- Sr$_{7}$LaGe$_{2}$V$_{6}$O$_{24}$ in R$\bar{3}$m: DFT-r2SCAN volume 11.3 Å3/atom
- MoCu$_{2}$O$_{6}$ in C2/c: DFT-r2SCAN volume 13.7 Å3/atom